Simulation summary

## Sc8Ge3SbTe4 (R-3m)
r2SCAN results
ε1 at 633 nm: 4.7
optical dielectric constant (imaginary part, 633 nm): 15